antipolar Pbca phase of HfO2 with Ca and W substituted on 3.12% and 3.12% of the cation sites, respectively, zero external stress, random alloy modelled by one Hf30CaWO64 SQS | r2SCAN+rVV10 | effective coordination number of oxygen 3.4 | mean O bond length 2.124 Å
Si:Hf0.75Zr0.25O2 in the antipolar Pbca phase, 6.25 cation% Si, zero external stress, random alloy modelled by one Hf23Zr7Si2O64 SQS | r2SCAN+rVV10 | effective coordination number of oxygen 3.2 | mean O bond length 2.088 Å